First-principles data

ordered Hf0.5Zr0.5Mo1.5W0.5 (space group No. 160) by optB88-vdW → average DOS within approximately ±0.4 eV of the Fermi level 0.589 states/eV per atom
Ca3GeSi5 (space group No. 146) by GGA-PBEsol → average DOS within approximately ±0.4 eV of the Fermi level 0.184 states/eV per atom
CNZr2 (space group No. 123), Hf_Zr (next to 5 C and 1 N), Hf doping level: 16.7% by GGA-PBEsol → average DOS within approximately ±0.4 eV of the Fermi level 0.250 states/eV per atom
Si4GeSn3 (space group Cm) by rVV10 → average DOS within approximately ±0.4 eV of the Fermi level 0.077 states/eV per atom
alpha-gold monoselenide (space group No. 12), S_Se (site 1 of 2), sublattice concentration 1/12 by r2SCAN meta-GGA → average DOS within approximately ±0.4 eV of the Fermi level 0.122 states/eV per atom
B4CrFe (space group No. 187), Ni_Fe, sublattice concentration 1/4 by GGA-PBEsol → average DOS within approximately ±0.4 eV of the Fermi level 0.454 states/eV per atom
BaCClHf (space group No. 160) by GGA-PBEsol → average DOS within approximately ±0.4 eV of the Fermi level 0.348 states/eV per atom
NbS2Se6W3 (space group No. 156), neutral Vac_W (site 1 of 3), cell size N_atoms = 36 by r2SCAN+D3(BJ) → average DOS within approximately ±0.4 eV of the Fermi level 0.409 states/eV per atom
ordered Zr0.5Ti0.5N (space group No. 10) by r2SCAN+rVV10+SOC → average DOS within approximately ±0.4 eV of the Fermi level 0.365 states/eV per atom
Pt3Si4Zr (space group No. 6), neutral Vac_Zr, cell size N_atoms = 32 by DFT-LDA → average DOS within approximately ±0.4 eV of the Fermi level 0.443 states/eV per atom
ordered NaAlSi0.5Ge0.5 (space group No. 99), neutral Vac_Na (next to 4 Al, 1 Ge, 4 Na and 4 Si), cell size N_atoms = 24 by BLYP → average DOS within approximately ±0.4 eV of the Fermi level 0.171 states/eV per atom
Ag2Ta2S3Te3 (space group Amm2), As substituting for S (3-fold site), 16.7% As by r2SCAN+rVV10 → average DOS within approximately ±0.4 eV of the Fermi level 0.227 states/eV per atom
ordered ZrMo1.5W0.5N3 (space group No. 8) by r2SCAN meta-GGA → average DOS within approximately ±0.4 eV of the Fermi level 0.283 states/eV per atom, ΔE_mix vs. Cmc21 ZrMo2N3 and Cmc21 ZrW2N3 -1.383 meV atom⁻¹
beta-dichromium nitride, C_N (site 1 of 2), sublattice concentration 1/9 by r2SCAN meta-GGA → average DOS within approximately ±0.4 eV of the Fermi level 1.015 states/eV per atom
Au2Na (space group No. 227) by DFT-LDA → average DOS within approximately ±0.4 eV of the Fermi level 0.256 states/eV per atom
CNZr3 (space group No. 161), F_C, sublattice concentration 1/6 by r2SCAN meta-GGA → average DOS within approximately ±0.4 eV of the Fermi level 0.533 states/eV per atom
ordered Ta0.5Nb0.5N (space group No. 157), neutral Vac_N (next to 3 Nb and 2 Ta), cell size N_atoms = 36 by GGA-PBE → average DOS within approximately ±0.4 eV of the Fermi level 0.212 states/eV per atom
Al8N5P3 (space group No. 156), Pb_Al (site 5 of 8), Pb doping level: 12.5% by r2SCAN+rVV10 (remark: doubtful) → average DOS within approximately ±0.4 eV of the Fermi level 0.175 states/eV per atom
BrInPSn (space group No. 160), neutral Vac_P, cell size N_atoms = 28 by r2SCAN meta-GGA → average DOS within approximately ±0.4 eV of the Fermi level 0.281 states/eV per atom
MnP-type PdSi (space group Pnma) by DFT-LDA → average DOS within approximately ±0.4 eV of the Fermi level 0.263 states/eV per atom
CaF2-type cobalt disilicide, Cu_Co, sublattice concentration 1/8 by GGA-PBE → average DOS within approximately ±0.4 eV of the Fermi level 0.263 states/eV per atom
ordered Hf0.5Ti0.5Si (space group No. 26), neutral Ti_i, cell size N_atoms = 32 by DFT-LDA → average DOS within approximately ±0.4 eV of the Fermi level 0.392 states/eV per atom
C3GeSi4 (space group No. 38), Sb_Ge, sublattice concentration 1/4 by r2SCAN meta-GGA → average DOS within approximately ±0.4 eV of the Fermi level 0.088 states/eV per atom
W (space group Im-3m) by GGA-PBE → average DOS within approximately ±0.4 eV of the Fermi level 0.493 states/eV per atom
Mg3Al4 (space group C2/m) by r2SCAN meta-GGA → average DOS within approximately ±0.4 eV of the Fermi level 0.369 states/eV per atom
Ni3PtSi4 (space group No. 6), neutral Si_Ni (site 2 of 3), cell size N_atoms = 32 by GGA-PBEsol → average DOS within approximately ±0.4 eV of the Fermi level 0.317 states/eV per atom
cubic zirconium mononitride by GGA-PBE → average DOS within approximately ±0.4 eV of the Fermi level 0.340 states/eV per atom
Ga5Pd (space group No. 140), In_Pd, sublattice concentration 1/4 by rSCAN (remark: doubtful) → average DOS within approximately ±0.4 eV of the Fermi level 0.278 states/eV per atom
Pd2Al3 (space group C2/m), under -1.5% of biaxial strain in the (11-20) plane by GGA-PBE → average DOS within approximately ±0.4 eV of the Fermi level 0.248 states/eV per atom
CaF2-type Ga2Pt, Si_Ga, sublattice concentration 1/16 by vdW-DF-cx (remark: doubtful) → average DOS within approximately ±0.4 eV of the Fermi level 0.431 states/eV per atom
Pd6SeTe5 (space group No. 155) by r2SCAN meta-GGA → average DOS within approximately ±0.4 eV of the Fermi level 0.500 states/eV per atom
AgAl2Pd (space group No. 225), Si_Al, Si doping level: 6.25% by revPBE → average DOS within approximately ±0.4 eV of the Fermi level 0.234 states/eV per atom